First-principles data

r2SCAN run on hcp cobalt metal, temperature: 300 K finished: frequency ω at which the normalized cumulative κL reaches 50% = 161 cm^-1, frequency ω at which the normalized cumulative κL reaches 90% = 218 cm^-1
r²SCAN+rVV10 run on CsHoZnSe3 (Cmcm), temperature: 300 K finished: frequency ω at which the normalized cumulative κL reaches 50% = 39 cm^-1, frequency ω at which the normalized cumulative κL reaches 90% = 102 cm^-1
r2SCAN run on chalcopyrite zinc silicon diphosphide, temperature: 600 K finished: frequency ω at which the normalized cumulative κL reaches 50% = 50 cm^-1, frequency ω at which the normalized cumulative κL reaches 90% = 116 cm^-1
r²SCAN+rVV10 run on Ba6PdSe5 (C2/m), temperature: 600 K finished: frequency ω at which the normalized cumulative κL reaches 50% = 41 cm^-1, frequency ω at which the normalized cumulative κL reaches 90% = 89 cm^-1